Computed values

r2SCAN gives the 193Ir nuclear gamma resonance (NGR) spectrum of La2CoIr3Si4 [P-4m2, tetragonal] a mean IS (vs. metallic Ir) of 0.15 mm/s.

r2SCAN gives the 193Ir nuclear gamma resonance (NGR) spectrum of TaIr5Ga4 [P4/mmm, tetragonal] a mean IS (vs. metallic Ir) of -0.66 mm/s.

r2SCAN predicts that the 193Ir nuclear gamma resonance (NGR) spectrum of LaIr2SnGe [P4/nmm, tetragonal] has a mean IS (vs. metallic Ir) of -0.13 mm/s.

r2SCAN predicts that the 193Ir nuclear gamma resonance (NGR) spectrum of Cr4Ir5Zn [P4/mmm, tetragonal] has a mean IS (vs. metallic Ir) of 0.89 mm/s.

r2SCAN predicts that the 193Ir nuclear gamma resonance (NGR) spectrum of Zr4Ir3Pt [Pm, monoclinic] has a mean IS (vs. metallic Ir) of 1.87 mm/s.